{"formula": "bare Mo(110) surface", "case": "bis(acetylacetonato)dioxomolybdenum adsorbed on a full inhibitor layer of bis(dimethylamino)dimethylsilane (bound by SiMe2(NMe2)2 → SiC6H17N2* + ½ H2; 2.0 per nm²), less one molecule per cell,, 1.54 nm² cell", "xc": "r2SCAN+rVV10", "d_min(Mo_mol–Mo_surf) [Å]": 2.47}